First-principles data

formula  symmetry  functional  DOS within ~0.2 eV of E$_F$ [states/eV per atom]
Co2 Ge1 Zn2  #164  optPBE-vdW  0.672